Relaxed structures from a DFT study of these cases:
- an O vacancy with added 2 H near the interface of amorphous HfO2 on amorphous SiO2
- an O vacancy near the interface of amorphous HfO2 on amorphous SiO2

They can include metastable forms and reference structures, such as a clean host or a free molecule. Learned potentials proposed many of the starting structures, and made any amorphous part.

A periodic cell (H2Hf40O149Si35, charge +1, net moment 1 μB), relaxed in r2SCAN:
226
Lattice="11 0 0 0 11 0 0 0 24.3671" pbc="T T T"
O 7.076 3.71 0.119
Si 8.025 2.383 0.205
Hf 8.064 7.37 0.163
Hf 3.338 10.777 0.213
O 1.232 3.273 0.569
O 0.829 8.747 0.584
O 7.045 1.261 0.913
Hf 4.357 7.622 0.899
O 9.346 2.801 1.089
Hf 10.623 4.629 1.145
O 6.274 8.038 1.228
O 1.67 0.284 1.267
O 9.057 8.718 1.411
Hf 10.849 10.425 1.418
O 8.751 5.832 1.472
Hf 7.284 10.096 1.488
O 4.013 0.907 1.853
O 3.468 9.294 1.861
O 9.026 0.151 2
Hf 2.26 2.119 2.072
O 0.676 5.878 2.28
O 4.174 3.387 2.509
O 3.47 6.73 2.475
Hf 5.673 1.967 2.689
O 0.183 1.383 2.911
O 5.855 10.809 2.924
O 7.399 3.016 2.963
O 0.22 9.14 3.017
Hf 9.261 1.891 3.116
O 9.838 4.135 3.224
Hf 7.922 4.974 3.19
Hf 1.647 7.636 3.214
O 7.562 9.151 3.312
O 1.53 3.466 3.406
Hf 9.352 8.289 3.423
Hf 3.744 10.467 3.489
O 5.998 5.51 3.605
Hf 4.027 5.1 3.658
O 2.572 1.023 3.913
Hf 0.405 4.99 4.335
O 8.358 6.667 4.315
O 8.192 0.605 4.372
O 10.934 7.101 4.412
O 2.771 8.773 4.454
O 5.386 1.708 4.623
O 2.211 5.989 4.583
Hf 6.687 10.117 4.849
Hf 1.142 1.979 4.988
O 10.02 2.331 5.165
O 4.697 10.195 5.212
O 3.907 3.896 5.308
O 9.301 9.091 5.325
O 7.655 4.422 5.419
O 6.165 8.185 5.432
O 4.502 6.3 5.554
O 0.306 0.165 5.675
Hf 6.567 6.234 5.665
O 1.302 3.879 5.821
O 10.197 5.293 6.036
Hf 9.224 0.336 6.077
Hf 4.141 8.379 6.109
Hf 9.857 7.3 6.23
Hf 4.48 2.217 6.328
O 2.456 1.642 6.601
Hf 9.086 3.617 6.556
Hf 2.786 5.165 6.572
O 7.321 10.644 6.702
O 8.061 6.789 7.043
O 0.497 8.04 7.129
O 8.404 1.828 7.154
Hf 0.852 10.082 7.218
O 2.8 9.721 7.325
O 4.91 0.574 7.52
O 3.2 7.026 7.457
O 5.949 2.896 7.587
O 9.832 10.312 7.766
O 3.449 3.696 7.925
O 5.106 8.768 7.87
O 0.025 3.041 7.998
O 1.282 5.513 8.011
O 5.843 5.767 8.057
Hf 6.793 0.979 8.216
Hf 1.854 2.251 8.474
O 8.813 4.244 8.472
O 0.926 0.459 8.682
Hf 1.7 7.417 8.787
Hf 7.801 6.031 8.929
Hf 4.037 10.351 8.919
Hf 5.131 4.011 9.224
Hf 10.841 4.637 9.195
O 9.807 6.509 9.208
Hf 4.92 7.373 9.286
O 3.351 1.292 9.491
O 0.445 8.939 9.593
O 6.115 10.457 9.575
O 8.458 1.117 9.65
O 3.207 8.501 9.65
Hf 10.129 10.807 9.729
O 6.958 7.61 9.768
O 3.805 5.8 9.913
O 5.984 2.206 10.048
O 6.887 4.632 10.182
O 1.409 3.548 10.26
O 1.076 6.269 10.474
Hf 7.987 2.912 10.56
O 9.084 9.28 10.652
O 9.848 3.724 10.875
Hf 10.404 7.666 10.857
O 4.004 3.647 11.001
Hf 7.072 9.356 10.951
O 10.886 0.919 11.136
O 5.154 8.328 11.248
O 3.903 10.591 11.236
Hf 4.21 1.677 11.373
Hf 2.603 5.078 11.411
Hf 0.281 2.656 11.848
O 8.944 6.631 11.855
Si 4.188 9.287 12.137
O 7.316 10.856 12.185
O 2.417 1.913 12.391
O 7.868 2.412 12.424
O 0.342 7.843 12.563
O 5.43 1.573 12.908
O 1.02 4.37 12.94
O 2.922 8.624 12.897
Si 6.991 1.181 13.033
O 3.444 5.916 13.006
O 7.217 8.177 12.968
Si 8.354 7.023 13.281
O 5.158 9.713 13.401
O 1.639 10.724 13.638
Si 1.764 1.309 13.769
O 0.315 1.979 13.768
O 7.694 5.807 14.116
Si 0.002 7.539 14.097
Si 6.126 8.652 14.125
Si 2.172 9.315 14.152
O 9.639 4.092 14.305
O 9.407 7.767 14.277
Si 0.236 4.517 14.391
Si 4.265 6.056 14.373
O 5.324 7.301 14.452
O 7.406 0.92 14.582
O 4.997 4.615 14.605
O 0.358 6.095 14.668
O 0.962 8.553 14.903
O 2.722 1.639 15.031
Si 8.39 4.744 15.129
O 6.989 9.365 15.299
O 3.196 9.543 15.415
O 7.19 3.809 15.742
Si 7.543 10.845 15.747
O 0.815 3.865 15.761
O 3.412 6.313 15.759
Si 5.583 3.953 15.959
O 4.885 2.506 16.282
Si 3.398 1.947 16.433
O 9.098 5.465 16.392
O 9.039 10.906 16.382
H 1.134 10.461 16.637
O 0.133 1.496 16.818
Si 2.489 9.994 16.789
O 6.591 0.28 16.993
Si 0.816 2.957 17.083
O 3.413 0.407 17.203
O 5.091 4.896 17.206
Si 4.15 6.233 17.205
O 2.414 2.772 17.396
Si 9.865 0.735 17.506
O 5.174 7.469 17.491
H 4.257 0.025 17.706
Si 8.892 5.825 17.943
O 2.724 9.009 17.998
O 7.601 6.746 18.076
O 9.022 1.91 18.265
Si 6.007 10.505 18.262
O 0.074 3.549 18.402
O 3.063 6.397 18.401
O 10.168 6.635 18.492
Si 6.355 7.56 18.598
O 6.749 9.136 18.628
O 10.347 10.697 18.657
O 8.642 4.473 18.791
Si 9.61 3.216 19.058
Si 2.663 7.82 19.102
O 5.917 0.461 19.532
O 1.196 7.735 19.687
Si 10.665 7.296 19.876
O 5.926 7.049 20.071
Si 9.849 10.26 20.147
O 3.691 8.323 20.249
O 9.834 8.649 20.223
O 8.351 10.807 20.404
Si 6.989 0.597 20.737
O 9.658 2.966 20.667
O 7.201 2.173 20.868
O 10.517 6.211 21.071
Si 4.78 7.504 21.138
O 10.843 10.928 21.227
Si 8.378 2.931 21.673
O 3.977 6.24 21.725
O 6.299 10.982 22.041
O 7.83 4.394 22.061
O 5.474 8.475 22.246
O 0.975 1.887 22.605
O 1.031 7.54 22.621
Si 0.411 0.351 22.676
O 5.22 4.203 22.731
Si 10.676 6.59 22.652
O 2.601 4.113 22.771
Si 3.89 5.121 22.913
Si 6.165 9.727 23.024
O 1.72 10.301 22.954
O 8.587 2.092 23.056
O 9.41 7.434 23.122
Si 6.697 4.653 23.209
Si 1.98 2.805 23.508
O 6.74 6.187 23.619
Si 1.601 8.7 23.559
O 10.803 5.338 23.681
O 3.205 8.63 23.828
O 7.547 9.363 23.78
O 10.441 0.053 23.899
O 3.123 1.794 24.061
O 3.915 5.925 24.304
O 5.288 10.243 24.3

A periodic cell (H2Hf40O149Si35, charge +1, net moment 1 μB), relaxed in r2SCAN:
226
Lattice="11 0 0 0 11 0 0 0 24.3671" pbc="T T T"
O 7.051 3.686 0.1
Si 8.016 2.37 0.192
Hf 8.027 7.366 0.156
Hf 3.258 10.777 0.262
O 0.747 8.677 0.447
O 1.202 3.309 0.586
O 7.063 1.234 0.923
Hf 4.31 7.636 0.934
O 9.34 2.802 1.051
Hf 10.599 4.668 1.158
O 6.239 8.044 1.23
O 1.544 0.291 1.282
Hf 10.798 10.281 1.27
O 8.714 5.821 1.42
O 9.037 8.72 1.409
Hf 7.305 10.106 1.514
O 3.967 0.882 1.865
O 3.38 9.289 1.889
O 9.116 0.168 2.015
Hf 2.268 2.164 2.095
O 0.649 5.926 2.289
O 4.278 3.353 2.425
O 3.444 6.716 2.498
Hf 5.705 1.939 2.673
O 7.424 2.998 2.947
O 5.832 10.796 2.907
O 0.283 1.775 2.988
O 0.239 9.119 2.963
Hf 9.297 1.941 3.117
O 9.832 4.17 3.206
Hf 7.893 4.975 3.155
Hf 1.658 7.625 3.284
O 7.585 9.202 3.333
O 1.928 3.728 3.392
Hf 9.371 8.323 3.464
Hf 3.69 10.492 3.526
Hf 3.925 4.996 3.613
O 5.953 5.477 3.572
O 2.556 1.066 3.924
O 8.314 6.691 4.241
Hf 0.471 4.974 4.333
O 8.202 0.625 4.363
O 10.908 7.131 4.461
O 2.761 8.818 4.509
O 5.431 1.705 4.626
O 2.237 6.059 4.667
Hf 6.676 10.194 4.849
Hf 1.107 2.123 4.976
O 9.934 2.316 5.217
O 4.681 10.255 5.236
O 4.024 3.967 5.359
O 7.636 4.454 5.387
O 6.183 8.265 5.429
O 9.324 9.107 5.361
Hf 6.566 6.296 5.555
O 4.531 6.392 5.591
O 0.309 0.249 5.692
O 1.433 3.928 5.914
Hf 9.223 0.399 6.09
O 10.224 5.296 6.079
Hf 4.169 8.43 6.132
Hf 4.525 2.242 6.323
Hf 9.904 7.319 6.264
Hf 9.051 3.672 6.529
O 2.525 1.662 6.605
Hf 2.85 5.244 6.589
O 7.32 10.698 6.711
O 8.059 6.786 7.009
O 8.411 1.875 7.208
O 0.513 8.123 7.166
Hf 0.857 10.179 7.228
O 2.796 9.75 7.395
O 3.259 7.094 7.528
O 4.932 0.619 7.558
O 5.98 2.931 7.623
O 9.851 10.384 7.805
O 5.137 8.837 7.901
O 0.067 3.088 8.043
O 3.491 3.761 7.974
O 1.317 5.607 8.05
O 5.835 5.809 8.14
Hf 6.82 1.009 8.237
Hf 1.911 2.319 8.401
O 8.845 4.295 8.482
O 0.944 0.534 8.731
Hf 1.732 7.515 8.799
Hf 7.818 6.075 8.905
Hf 4.04 10.4 8.942
Hf 5.17 4.062 9.233
Hf 10.867 4.711 9.169
O 9.817 6.579 9.241
Hf 4.96 7.438 9.304
O 3.36 1.338 9.517
O 6.128 10.505 9.624
O 8.486 1.154 9.688
O 3.247 8.553 9.718
O 0.481 9.017 9.652
O 6.997 7.655 9.796
Hf 10.174 10.86 9.764
O 3.853 5.857 9.96
O 6.012 2.244 10.093
O 6.942 4.667 10.202
O 1.456 3.619 10.284
O 1.112 6.345 10.521
Hf 8.034 2.96 10.563
O 9.12 9.321 10.678
O 9.907 3.771 10.882
Hf 10.464 7.724 10.903
O 4.032 3.687 11.033
Hf 7.112 9.403 10.965
O 10.824 0.953 11.28
Hf 4.286 1.723 11.343
O 5.198 8.377 11.31
O 3.911 10.642 11.299
Hf 2.67 5.154 11.386
Hf 0.363 2.726 11.767
O 9.068 6.671 11.963
Si 4.234 9.346 12.191
O 7.367 10.905 12.213
O 2.427 1.918 12.4
O 7.896 2.471 12.439
O 0.398 8.011 12.62
O 5.453 1.612 12.932
Si 7.016 1.237 13.033
O 3.467 5.962 13.017
O 7.306 8.236 13.003
O 3.007 8.694 13.04
O 1.02 4.239 13.067
Si 8.457 7.11 13.36
O 5.233 9.783 13.438
Si 1.978 1.369 13.841
O 0.371 1.847 13.859
O 1.887 10.8 13.995
H 10.73 1.187 14.147
Si 0.096 7.645 14.146
Si 6.191 8.698 14.131
O 7.766 5.912 14.198
O 9.648 4.105 14.339
Si 4.308 6.11 14.368
O 9.499 7.874 14.363
Si 2.357 9.322 14.377
Si 0.231 4.57 14.464
O 5.373 7.352 14.453
O 7.453 0.985 14.588
O 5.05 4.684 14.63
O 0.408 6.15 14.632
O 2.839 1.999 15.021
O 1.091 8.579 15.027
Si 8.428 4.801 15.172
O 7.04 9.411 15.323
O 3.47 9.453 15.582
O 3.42 6.384 15.73
Si 7.625 10.891 15.725
O 0.753 3.889 15.838
O 7.222 3.904 15.808
Si 5.613 4.036 16.001
O 9.154 10.968 16.277
O 4.978 2.585 16.351
O 9.198 5.482 16.419
Si 3.475 2.048 16.499
O 0.293 1.45 16.861
O 6.705 0.298 17.017
Si 0.885 2.97 17.15
Si 3.457 9.994 17.071
O 3.467 0.57 17.178
O 5.057 4.975 17.23
Si 4.102 6.291 17.198
O 2.485 2.908 17.438
Si 9.966 0.715 17.48
O 5.128 7.526 17.523
H 4.882 9.743 17.652
Si 8.887 5.798 17.96
O 7.5 6.586 18.025
O 2.567 9.162 18.07
O 9.098 1.891 18.204
Si 6.175 10.427 18.219
O 2.974 6.497 18.345
O 0.122 3.508 18.476
O 10.081 6.701 18.526
Si 6.359 7.511 18.59
O 6.901 9.053 18.551
O 10.323 10.622 18.613
O 8.679 4.434 18.789
Si 9.634 3.174 19.068
Si 2.586 7.887 19.114
O 5.814 0.283 19.494
O 1.131 7.768 19.704
Si 10.604 7.322 19.916
O 5.91 7.077 20.073
Si 9.81 10.271 20.123
O 3.663 8.334 20.237
O 9.78 8.669 20.286
O 8.293 10.814 20.312
Si 6.908 0.546 20.695
O 9.594 2.885 20.663
O 7.112 2.126 20.788
O 10.447 6.207 21.075
Si 4.747 7.509 21.141
O 10.807 10.997 21.156
Si 8.286 2.87 21.634
O 3.948 6.235 21.707
O 7.754 4.339 22.01
O 6.26 10.955 22.019
O 5.439 8.47 22.249
O 1.032 7.522 22.524
Si 0.38 0.364 22.625
O 0.942 1.9 22.613
O 5.175 4.202 22.739
Si 10.658 6.595 22.653
O 2.569 4.119 22.783
Si 3.854 5.13 22.918
O 1.681 10.301 22.894
O 8.494 2.039 23.019
Si 6.107 9.729 23.044
O 9.408 7.458 23.142
Si 6.664 4.633 23.194
Si 1.935 2.82 23.535
Si 1.589 8.687 23.467
O 6.744 6.172 23.576
O 10.802 5.351 23.673
O 10.371 0.019 23.8
O 3.169 8.637 23.828
O 7.496 9.377 23.795
O 3.063 1.801 24.104
O 3.896 5.956 24.294
O 5.206 10.261 24.282

A periodic cell (H2Hf40O149Si35, charge +2), relaxed in r2SCAN:
226
Lattice="11 0 0 0 11 0 0 0 24.3671" pbc="T T T"
O 7.1 3.704 0.134
Hf 8.025 7.382 0.149
Si 8.05 2.378 0.184
Hf 3.311 10.837 0.162
O 0.752 8.808 0.526
O 1.235 3.292 0.568
O 7.072 1.252 0.89
Hf 4.304 7.679 0.858
O 9.367 2.797 1.071
Hf 10.617 4.655 1.13
O 1.657 0.333 1.233
O 6.228 8.085 1.184
O 9.011 8.717 1.408
Hf 10.85 10.463 1.438
O 8.741 5.845 1.455
Hf 7.288 10.116 1.48
O 4.003 0.943 1.814
O 3.433 9.321 1.838
O 9.023 0.149 2.053
Hf 2.247 2.143 2.083
O 0.677 5.886 2.279
O 4.175 3.413 2.511
O 3.478 6.749 2.456
Hf 5.673 1.988 2.676
O 0.189 1.393 2.92
O 5.849 10.835 2.906
O 7.404 3.026 2.952
O 0.222 9.132 3.001
Hf 9.266 1.909 3.127
O 9.841 4.151 3.214
Hf 7.927 4.986 3.175
Hf 1.657 7.64 3.228
O 7.551 9.172 3.323
O 1.532 3.476 3.424
Hf 9.345 8.308 3.424
Hf 3.75 10.481 3.468
O 6.011 5.53 3.607
Hf 4.042 5.128 3.658
O 2.58 1.035 3.908
Hf 0.41 4.998 4.341
O 8.363 6.679 4.309
O 8.198 0.638 4.402
O 10.941 7.11 4.42
O 2.786 8.786 4.452
O 5.4 1.724 4.615
O 2.223 5.999 4.586
Hf 6.692 10.154 4.854
Hf 1.162 1.997 5.006
O 10.038 2.364 5.179
O 4.701 10.214 5.201
O 3.93 3.914 5.314
O 9.32 9.104 5.333
O 7.661 4.431 5.426
O 6.186 8.214 5.455
O 4.519 6.324 5.555
O 0.321 0.187 5.685
Hf 6.59 6.259 5.659
O 1.321 3.895 5.837
O 10.211 5.302 6.045
Hf 9.24 0.351 6.098
Hf 4.162 8.4 6.114
Hf 9.883 7.318 6.236
Hf 4.512 2.233 6.329
O 2.486 1.655 6.614
Hf 9.086 3.642 6.562
Hf 2.811 5.174 6.581
O 7.343 10.658 6.717
O 8.091 6.783 7.053
O 0.518 8.061 7.147
O 8.434 1.844 7.181
Hf 0.879 10.104 7.22
O 2.826 9.726 7.334
O 4.934 0.59 7.534
O 3.242 7.032 7.484
O 5.981 2.905 7.599
O 9.873 10.338 7.795
O 3.482 3.71 7.943
O 5.129 8.791 7.882
O 1.311 5.527 8.027
O 0.087 3.041 8.063
O 5.871 5.771 8.083
Hf 6.819 0.991 8.232
Hf 1.907 2.255 8.496
O 8.864 4.244 8.507
O 0.992 0.45 8.709
Hf 1.724 7.431 8.796
Hf 7.841 6.041 8.948
Hf 4.055 10.362 8.927
Hf 5.175 4.013 9.242
Hf 10.893 4.646 9.235
O 9.85 6.519 9.237
Hf 4.944 7.38 9.279
O 3.404 1.311 9.53
O 0.478 8.944 9.64
O 6.139 10.469 9.595
O 8.504 1.114 9.67
O 3.234 8.511 9.67
O 6.977 7.624 9.764
Hf 10.185 10.816 9.761
O 3.846 5.805 9.949
O 6.038 2.215 10.066
O 6.932 4.638 10.196
O 1.476 3.567 10.33
Hf 8.061 2.925 10.547
O 1.125 6.273 10.49
O 9.124 9.29 10.684
O 9.918 3.734 10.929
Hf 10.445 7.665 10.887
Hf 7.098 9.353 10.937
O 4.055 3.654 11.044
O 10.947 0.945 11.168
O 5.178 8.328 11.273
O 3.923 10.596 11.274
Hf 4.269 1.68 11.405
Hf 2.66 5.094 11.428
O 8.922 6.649 11.812
Hf 0.355 2.667 11.908
Si 4.19 9.277 12.151
O 7.334 10.809 12.224
O 7.954 2.388 12.407
O 2.516 1.907 12.501
O 0.371 7.715 12.622
O 5.506 1.581 12.933
O 2.931 8.617 12.94
Si 7.065 1.177 13.021
O 1.066 4.389 13.029
O 3.546 5.946 13.05
O 7.19 8.105 13.028
Si 8.36 6.961 13.262
O 5.151 9.681 13.441
O 1.629 10.697 13.673
Si 1.835 1.272 13.848
O 0.414 2.004 13.854
O 7.724 5.676 14.016
Si 0.021 7.476 14.163
Si 6.154 8.673 14.158
Si 2.168 9.298 14.199
O 9.41 7.676 14.283
Si 4.294 6.033 14.439
Si 0.341 4.484 14.513
O 7.519 0.932 14.562
O 9.735 4.058 14.561
O 5.089 4.64 14.687
O 5.346 7.339 14.726
O 0.402 6.067 14.823
O 0.954 8.542 14.949
O 2.81 1.405 15.159
Si 8.409 4.765 15.175
O 6.971 9.402 15.355
O 3.231 9.503 15.45
O 1.048 3.819 15.835
O 7.241 3.81 15.838
O 3.375 6.181 15.82
Si 7.556 10.895 15.759
Si 5.636 3.892 16.009
O 4.949 2.446 16.252
H 5.439 7.45 16.293
O 8.89 5.748 16.364
Si 3.538 1.767 16.521
O 9.014 10.89 16.452
O 0.13 1.47 16.799
O 6.563 0.443 16.917
Si 2.797 9.991 16.912
H 1.542 10.709 16.997
Si 0.905 2.864 17.128
O 4.008 0.216 17.304
O 5.023 4.714 17.314
Si 4.044 5.996 17.275
O 5.234 7.227 17.269
Si 9.842 0.786 17.52
O 2.479 2.476 17.508
Si 8.835 6.037 17.933
O 2.992 8.877 18.01
Si 5.597 10.874 18.021
O 8.999 2.02 18.186
O 7.662 7.15 18.176
O 5.956 9.329 18.294
O 0.106 3.544 18.381
O 10.171 6.745 18.451
Si 6.255 7.77 18.535
O 3.155 6.359 18.553
O 8.645 4.62 18.695
O 10.341 10.8 18.704
Si 9.587 3.324 18.989
Si 2.672 7.812 19.189
O 5.648 0.617 19.416
O 1.156 7.822 19.588
O 5.785 7.215 19.946
Si 10.636 7.374 19.862
Si 9.7 10.319 20.12
O 8.116 10.715 20.09
O 9.797 8.711 20.224
O 3.551 8.334 20.432
Si 6.823 0.57 20.566
O 9.557 3.063 20.594
O 7.16 2.107 20.801
O 10.504 6.263 21.029
Si 4.73 7.509 21.183
O 10.498 0.056 21.304
Si 8.293 2.926 21.616
O 4.049 6.14 21.652
O 6.194 10.867 21.856
O 7.676 4.362 22.005
O 5.473 8.395 22.308
O 0.858 1.938 22.6
Si 10.646 6.614 22.63
O 0.991 7.575 22.584
Si 0.255 0.417 22.692
O 2.531 4.134 22.735
O 5.141 4.149 22.867
Si 3.835 5.11 22.914
O 1.561 10.348 22.86
O 8.558 2.114 23.005
Si 6.14 9.731 22.991
O 9.355 7.429 23.088
Si 6.639 4.626 23.242
Si 1.921 2.818 23.476
Si 1.524 8.774 23.505
O 6.703 6.162 23.644
O 10.787 5.362 23.657
O 7.528 9.403 23.746
O 3.135 8.735 23.779
O 3.088 1.794 23.942
O 10.354 0.139 23.968
O 3.803 6.015 24.236
O 5.255 10.302 24.227

A periodic cell (H2Hf40O149Si35), relaxed in r2SCAN:
226
Lattice="11 0 0 0 11 0 0 0 24.3671" pbc="T T T"
O 7.064 3.694 0.125
Si 8.015 2.368 0.202
Hf 8.05 7.362 0.163
Hf 3.337 10.772 0.203
O 1.226 3.273 0.565
O 0.828 8.742 0.591
O 7.035 1.252 0.924
Hf 4.35 7.615 0.883
O 9.336 2.789 1.086
Hf 10.611 4.617 1.143
O 6.263 8.031 1.227
O 1.671 0.277 1.267
O 9.05 8.711 1.41
Hf 10.846 10.425 1.415
O 8.741 5.83 1.486
Hf 7.275 10.088 1.482
O 4.012 0.902 1.851
O 3.47 9.29 1.853
O 9.018 0.142 1.996
Hf 2.259 2.112 2.062
O 0.673 5.866 2.272
O 4.173 3.384 2.508
O 3.466 6.72 2.461
Hf 5.669 1.96 2.689
O 0.172 1.364 2.905
O 5.848 10.8 2.924
O 7.394 3.012 2.972
O 0.214 9.138 3.016
Hf 9.253 1.88 3.114
O 9.834 4.123 3.223
Hf 7.92 4.969 3.207
Hf 1.64 7.629 3.201
O 7.552 9.139 3.309
O 1.519 3.45 3.4
Hf 9.345 8.283 3.417
Hf 3.741 10.459 3.482
O 5.998 5.505 3.616
Hf 4.028 5.098 3.659
O 2.566 1.013 3.907
Hf 0.404 4.98 4.327
O 8.36 6.664 4.328
O 8.185 0.595 4.37
O 10.932 7.093 4.397
O 2.77 8.76 4.442
O 5.378 1.699 4.622
O 2.209 5.979 4.572
Hf 6.681 10.105 4.85
Hf 1.137 1.964 4.988
O 10.017 2.317 5.163
O 4.691 10.185 5.21
O 3.9 3.887 5.302
O 9.296 9.088 5.318
O 7.66 4.42 5.432
O 6.159 8.174 5.438
O 4.496 6.29 5.556
O 0.304 0.152 5.689
Hf 6.561 6.223 5.691
O 1.297 3.869 5.812
O 10.197 5.287 6.025
Hf 9.219 0.325 6.077
Hf 4.133 8.371 6.111
Hf 9.852 7.292 6.218
Hf 4.472 2.208 6.328
O 2.449 1.639 6.599
Hf 9.097 3.607 6.567
Hf 2.777 5.153 6.569
O 7.312 10.64 6.699
O 8.065 6.794 7.05
O 0.49 8.025 7.118
O 8.398 1.821 7.151
Hf 0.839 10.066 7.24
O 2.792 9.72 7.327
O 3.177 7.02 7.437
O 4.904 0.567 7.521
O 5.943 2.892 7.575
O 9.814 10.305 7.768
O 3.447 3.687 7.919
O 5.097 8.752 7.873
O 0.013 3.041 7.987
O 1.278 5.494 8.012
O 5.851 5.768 8.045
Hf 6.784 0.98 8.221
Hf 1.844 2.247 8.479
O 8.809 4.242 8.474
O 0.904 0.465 8.686
Hf 1.694 7.399 8.784
Hf 7.805 6.035 8.937
Hf 4.036 10.34 8.926
Hf 5.131 4.007 9.22
Hf 10.836 4.624 9.211
O 9.811 6.498 9.212
Hf 4.919 7.368 9.304
O 3.341 1.279 9.483
O 8.455 1.123 9.65
O 3.2 8.486 9.643
O 0.445 8.935 9.564
O 6.107 10.453 9.579
Hf 10.108 10.813 9.733
O 6.956 7.607 9.78
O 3.806 5.789 9.9
O 5.985 2.205 10.031
O 6.884 4.635 10.183
O 1.404 3.528 10.253
O 1.077 6.256 10.473
Hf 7.98 2.913 10.577
O 9.077 9.274 10.643
O 9.852 3.7 10.879
Hf 10.413 7.671 10.857
O 4.007 3.64 10.987
Hf 7.067 9.358 10.975
O 10.874 0.897 11.149
O 3.887 10.578 11.233
O 5.141 8.326 11.251
Hf 4.189 1.667 11.374
Hf 2.6 5.063 11.421
Hf 0.29 2.627 11.876
O 8.972 6.629 11.861
Si 4.189 9.291 12.16
O 7.352 10.881 12.165
O 2.409 1.925 12.38
O 7.851 2.428 12.44
O 0.37 7.881 12.536
O 5.425 1.559 12.88
O 1.034 4.365 12.932
O 7.247 8.189 12.946
Si 6.987 1.18 13.044
O 3.456 5.913 12.988
O 2.96 8.637 12.976
Si 8.392 7.049 13.288
O 5.212 9.738 13.372
O 1.783 10.767 13.722
Si 1.822 1.356 13.821
O 0.337 1.962 13.779
O 7.726 5.855 14.142
Si 0.05 7.588 14.079
Si 6.154 8.663 14.115
O 9.651 4.127 14.262
O 9.451 7.811 14.256
Si 2.263 9.346 14.268
Si 0.247 4.546 14.387
Si 4.285 6.068 14.357
O 5.342 7.313 14.396
O 7.373 0.913 14.589
O 5.033 4.641 14.585
O 0.391 6.127 14.623
O 0.991 8.588 14.904
O 2.778 1.82 15.016
Si 8.416 4.76 15.128
O 7.033 9.347 15.277
O 3.291 9.515 15.515
O 7.212 3.834 15.728
O 3.445 6.349 15.739
O 0.781 3.9 15.769
Si 7.488 10.85 15.781
Si 5.599 3.982 15.957
O 4.911 2.562 16.298
O 9.157 5.439 16.396
O 8.988 10.945 16.405
Si 3.434 1.948 16.488
H 1.258 10.538 16.556
O 0.12 1.529 16.813
Si 2.623 10.155 16.869
O 6.455 0.211 16.957
Si 0.836 2.978 17.088
O 3.478 0.503 17.209
O 5.129 4.955 17.187
Si 4.195 6.293 17.185
O 2.425 2.845 17.393
Si 9.867 0.748 17.503
O 5.238 7.509 17.464
Si 8.921 5.805 17.944
O 2.561 9.075 18.046
O 7.613 6.692 18.054
H 4.65 9.771 18.084
Si 5.928 10.388 18.237
O 9.027 1.911 18.286
O 0.088 3.55 18.422
O 3.103 6.466 18.371
O 10.187 6.629 18.497
Si 6.429 7.604 18.567
O 6.933 9.14 18.583
O 10.354 10.702 18.647
O 8.665 4.468 18.81
Si 9.628 3.208 19.071
Si 2.653 7.864 19.094
O 5.921 0.393 19.488
O 1.229 7.646 19.758
Si 10.681 7.28 19.884
O 5.956 7.106 20.043
Si 9.859 10.257 20.13
O 9.871 8.646 20.223
O 3.69 8.343 20.254
O 8.375 10.803 20.433
Si 6.974 0.559 20.68
O 9.653 2.946 20.684
O 7.183 2.139 20.849
O 10.483 6.2 21.084
Si 4.793 7.514 21.103
O 10.86 10.921 21.218
Si 8.353 2.893 21.658
O 4.013 6.226 21.688
O 6.295 10.957 22.01
O 7.809 4.359 22.057
O 5.47 8.448 22.264
O 0.977 1.883 22.606
O 1.021 7.523 22.639
Si 0.41 0.347 22.666
O 5.206 4.184 22.742
Si 10.66 6.583 22.655
O 2.594 4.115 22.761
Si 3.889 5.124 22.885
Si 6.162 9.72 23.006
O 1.717 10.297 22.96
O 8.563 2.067 23.056
O 9.405 7.437 23.138
Si 6.687 4.63 23.207
Si 1.978 2.808 23.503
O 6.742 6.162 23.625
Si 1.593 8.694 23.561
O 10.78 5.33 23.686
O 3.198 8.63 23.826
O 7.537 9.356 23.784
O 10.446 0.051 23.896
O 3.117 1.8 24.072
O 3.902 5.932 24.275
O 5.285 10.245 24.287
